According to HSE06, a Si dangling bond (backed by one Ge, one O and one Si) with B in place of the Si near the interface of HfO2/SiO2 on Si0.5Ge0.5(001) strained to Si (interface 1 (upper (001) face of Si0.5Ge0.5 under SiO2), 0.6 Å into Si0.5Ge0.5) (remark: one site in one model; not checked against measurements) has a passivation reaction energy (negative if exothermic) exchanging atoms with α-rhombohedral B and Si (Fermi level at mid-gap of Si0.5Ge0.5) of -0.38 eV.